With WC, we obtain for the Cd-Pb compound CdPb (space group P4/mmm) (remark: doubtful: it includes the strain energy of another functional's geometry) an enthalpy of mixing ΔH$_{mix}$ with respect to pure Fm$\bar{3}$m lead and Fm$\bar{3}$m cadmium of 63.68 meV per atom.